First-principles data

According to DFT (PBEsol), monoclinic Al1 In5 P6 in Cm has a shortest distance from P to its first shell of neighbours of 2.379 Å and a longest distance from P to its first shell of neighbours of 2.564 Å.

At the CHGNet 0.3.0 (machine-learned potential) level, TaMn2 in P63/mmc (-0.8% biaxial strain in the (0001) plane) shows a lowest optical phonon at the zone centre (negative if imaginary) of 34.71 cm⁻¹.

At the PET-OMat-S (machine-learned potential) level, trigonal Co1 Ni5 O6 in P$\bar{3}$m1 (-1.2% biaxial strain in the (0001) plane) shows a volume of 9.4 Å³ per atom.

At the MACE-MPA-0 (machine-learned potential) level, RuTiSi4 in R-3m shows a shear modulus (Hill average) of 39.28 GPa, a Young's modulus (Hill average) of 105.1 GPa, an elastic constant C11 of 124.2 GPa, an elastic constant C12 of 87.36 GPa, an elastic constant C13 of 89.76 GPa and an elastic constant C33 of 230.8 GPa.